Simulation summary

Compound & Symmetry & System & Theory & Sc Bader charge q (ground state) [e] \\
\hline
monoclinic zirconium dioxide & P21/c & Sc_Zr–H_i, charge 0, atom: Sc with 7 O at 2.10 to 2.21 Å and 1 H at 2.24 Å, part of the defect & r2SCAN meta-GGA & 2.10 \\